DFT results

Formula	Symmetry	Case	Functional	Result
La12CuNi5O24	P-1	-	r2SCAN+U	bulk modulus 137 GPa
Ta2InC	P6_3/mmc, hexagonal	-	r2SCAN	energy of formation -0.46 eV/atom
MgCr3Se4	I4/mmm, tetragonal	-	r2SCAN	density 5.35 g/cm³; energy above competing phases 38 meV/atom; cohesive energy 3.66 eV/atom; states at Fermi level 0.29 per eV per atom
Na2Ca6Mn8H3Si15BO45	P1, triclinic	-	r2SCAN+U	largest atomic moment 4.23 μB; magnetisation 0.00 T; lead of parallel spins over the best other order -13 meV per magnetic atom
ZrRhGe	F-43m	(110) surface	r2SCAN	work function 3.78 eV
Mg4V4SiP15O48	P1, triclinic	-	r2SCAN+U	bulk modulus 69 GPa
PtCuAl4	P4/mmm, tetragonal	H in an interstitial position	r2SCAN	change of the cell's net moment with one H atom added 0.00 μB
Zn19Hf3Zr16NbN40	Cm	-	r2SCAN	energy of formation -1.09 eV/atom